GeSn in #216, (1 1 0) slab, slab thickness 8.8 Å, H-passivated | SevenNet-0 (machine-learned potential) | E_surf with the bulk solid and H₂ molecules as reference states: 0.206 J/m2
reidite (zirconium orthosilicate), N on the O site, 12.5% N doping | GGA-PBE | total spin magnetic moment of the cell: 1 Bohr magnetons | largest on-site spin moment: 0.512 Bohr magnetons